Calculated properties

Within r2SCAN meta-GGA, a neutral Mo vacancy in tetragonal Mo5Si3 (I4/mcm) (site 4b at 0 0.5 0.25, Mo-rich) is found to have a ΔEf without atomic relaxation of 1.98 eV and a total magnetic moment change ΔM of 0.0 μB.
A neutral missing Se atom in hexagonal ordered WSe1.5S0.5 (P-6m2, hexagonal) (at (0, 0, 0.19), Wyckoff 2g, in the Se-rich regime) was studied in r²SCAN+rVV10, where its ΔEf without atomic relaxation equals 3.26 eV and its total magnetic moment change ΔM equals 0.0 μB.
A neutral Se vacancy in La2Mn2O3Se2 (I4/mmm) (Se-rich) was studied in r2SCAN meta-GGA, where its ΔEf without atomic relaxation equals 4.29 eV and its total magnetic moment change ΔM equals 0.0 μB.
Within r2SCAN meta-GGA, a neutral missing O atom in orthorhombic BiCuO3 (Pnma, orthorhombic) (Wyckoff position 8d at (0.17, 0.5, 0.82), in the O-rich limit) is found to have a ΔEf without atomic relaxation of 2.29 eV and a total magnetic moment change ΔM of 0.0 μB.
A neutral V vacancy in VSiP (C2/m) (V-rich) was studied in r2SCAN meta-GGA, where its ΔEf without atomic relaxation equals 3.43 eV and its total magnetic moment change ΔM equals 0.0 μB.
A neutral missing O atom in orthorhombic lanthanum cuprate (Wyckoff 8e, x = 0.25, y = 0.49, z = 0.25, oxygen-rich growth conditions) was studied in r2SCAN meta-GGA, where its ΔEf without atomic relaxation equals 3.79 eV and its total magnetic moment change ΔM equals 0.0 μB.
Within r2SCAN meta-GGA, a neutral Ga vacancy in Ho3Pt2Ga9 (Immm) (site 2d at 0.5 0 0.5, Ga-rich) is found to have a ΔEf without atomic relaxation of 0.97 eV and a ΔM_tot (excluding 4f moments) of 0.0 μB.
Within r²SCAN+rVV10, a neutral missing Mg atom in tetragonal MgInAlSe4 (I-4, tetragonal) (in the magnesium-rich limit) is found to have a ΔEf without atomic relaxation of 5.28 eV and a total magnetic moment change ΔM of 2 μB.
A neutral missing I atom in cubic Cs3Re3S4I4 (Fm-3m, cubic) (Wyckoff 24e, x = 0.29, y = 0, z = 0, iodine-rich growth conditions) was studied in r²SCAN+rVV10, where its ΔEf without atomic relaxation equals 2.47 eV and its total magnetic moment change ΔM equals 1 μB.
A neutral missing O atom in orthorhombic Ba2CuO3 (Immm, orthorhombic) (2d position, fractional coordinates 0.5, 0, 0.5, O-rich chemical potential) was studied in r2SCAN meta-GGA, where its ΔEf without atomic relaxation equals 2.81 eV and its total magnetic moment change ΔM equals 0.0 μB.
A neutral La vacancy in La3YIr8 (R3m) (site 3a at 0 0 0.5, La-rich) was studied in r2SCAN meta-GGA, where its ΔEf without atomic relaxation equals 4.25 eV and its total magnetic moment change ΔM equals 0.0 μB.
Within r2SCAN meta-GGA, a neutral missing Sr atom in hexagonal Sr6GaN5 (P63/mcm, hexagonal) (in the strontium-rich limit) is found to have a ΔEf without atomic relaxation of 5.90 eV.
Within r²SCAN+rVV10, a neutral Hg vacancy in Cu2HgSnTe4 (I-42m) (Hg-rich) is found to have a ΔEf without atomic relaxation of 1.18 eV and a total magnetic moment change ΔM of 0.0 μB.
Within r2SCAN meta-GGA, a neutral missing Fe atom in orthorhombic Fe7Co (Immm, orthorhombic) (4j, frac. coords. 0.5 0 0.13, μ_Fe at the Fe-rich limit) is found to have a ΔEf without atomic relaxation of 2.49 eV and a total magnetic moment change ΔM of -1.6 μB.
A neutral missing Sc atom in garnet-type calcium scandium germanate (in the scandium-rich limit) was studied in r2SCAN meta-GGA, where its ΔEf without atomic relaxation equals 16.20 eV and its total magnetic moment change ΔM equals 1 μB.
Within r2SCAN meta-GGA, a neutral missing La atom in orthorhombic La3Ir (Pnma, orthorhombic) (Wyckoff position 8d at (0.16, 0.07, 0.68), in the La-rich limit) is found to have a ΔEf without atomic relaxation of 2.53 eV and a total magnetic moment change ΔM of -2.5 μB.
Within r2SCAN meta-GGA, a neutral Lu vacancy in Lu6WO12 (R-3) (Lu-rich) is found to have a ΔEf without atomic relaxation of 15.13 eV and a total magnetic moment change ΔM of 1 μB.
A neutral Zn vacancy in Zn2SnGeN4 (I-4) (site 2c at 0 0.5 0.25, Zn-rich) was studied in r2SCAN meta-GGA, where its ΔEf without atomic relaxation equals 5.64 eV and its total magnetic moment change ΔM equals 2 μB.
Within r2SCAN meta-GGA, a neutral missing Cu atom in sulvanite Cu3VS4 (P-43m, cubic) (in the copper-rich limit) is found to have a ΔEf without atomic relaxation of 1.37 eV.
Within r2SCAN meta-GGA, a neutral missing O atom in trigonal Ca10(O2)(PO4)6 (P-3, trigonal) (Wyckoff 2c, x = 0, y = 0, z = 0.11, oxygen-rich) is found to have a ΔEf without atomic relaxation of 1.93 eV and a total magnetic moment change ΔM of 0.0 μB.
Within r²SCAN+rVV10, a neutral missing S atom in 2H-tin disulfide (P-3m1, trigonal) (in the sulfur-rich limit) is found to have a ΔEf without atomic relaxation of 2.68 eV and a total magnetic moment change ΔM of 0.0 μB.
A neutral missing W atom in monoclinic mercury tungstate (C2/c, monoclinic) (in the tungsten-rich limit) was studied in r2SCAN meta-GGA, where its ΔEf without atomic relaxation equals 18.18 eV and its total magnetic moment change ΔM equals 2 μB.
A neutral missing Ga atom in Heusler Co2FeGa (in the gallium-rich limit) was studied in r2SCAN meta-GGA (remark: ends as Co on Ga's site beside a vacancy of Co), where its ΔEf without atomic relaxation equals 3.69 eV and its total magnetic moment change ΔM equals 3 μB.
A neutral Ca vacancy in Ca2Rh (Fm-3m) (Ca-rich) was studied in r2SCAN meta-GGA, where its ΔEf without atomic relaxation equals 2.54 eV and its total magnetic moment change ΔM equals 0.1 μB.
A neutral missing Al atom in cubic Co2ZrAl (Fm-3m, cubic) (in the aluminum-rich limit) was studied in r2SCAN meta-GGA (remark: ends as Co on Al's site beside a vacancy of Co), where its ΔEf without atomic relaxation equals 4.39 eV and its total magnetic moment change ΔM equals 0.7 μB.
Within r2SCAN meta-GGA, a neutral missing Nb atom in tetragonal NbW5Mo4 (P4/mmm, tetragonal) (in the niobium-rich limit) (remark: ends as W on Nb's site beside a vacancy of W) is found to have a ΔEf without atomic relaxation of 4.45 eV and a total magnetic moment change ΔM of 0.0 μB.
A neutral missing O atom in cubic lanthanum aluminate (in the oxygen-rich limit) was studied in r2SCAN meta-GGA, where its ΔEf without atomic relaxation equals 6.68 eV and its total magnetic moment change ΔM equals 0.0 μB.
Within r2SCAN meta-GGA, a neutral missing Y atom in tetragonal YAg2 (I4/mmm, tetragonal) (in the yttrium-rich limit) is found to have a ΔEf without atomic relaxation of 2.87 eV and a total magnetic moment change ΔM of 0.0 μB.
A neutral missing B atom in tetragonal Ni2Rh4Sn2B (I4/mmm, tetragonal) (in the boron-rich limit) was studied in r2SCAN meta-GGA, where its ΔEf without atomic relaxation equals 1.87 eV and its total magnetic moment change ΔM equals 2.6 μB.
A neutral missing In atom in orthorhombic SrPdIn2 (Cmcm, orthorhombic) (in the indium-rich limit) was studied in r2SCAN meta-GGA, where its ΔEf without atomic relaxation equals 1.68 eV and its total magnetic moment change ΔM equals 0.0 μB.
A neutral missing Se atom in orthorhombic copper germanium selenide (2b site (0, 0.5, 0.26), under Se-rich conditions) was studied in r2SCAN meta-GGA, where its ΔEf without atomic relaxation equals 2.59 eV and its total magnetic moment change ΔM equals 0.0 μB.
Within r²SCAN+rVV10, a neutral missing Mg atom in rhombohedral ordered MgTe0.25Se0.75 (R3m, rhombohedral) (Wyckoff position 3a at (0, 0, 0), Mg-rich limit) is found to have a ΔEf without atomic relaxation of 4.35 eV and a total magnetic moment change ΔM of 2 μB.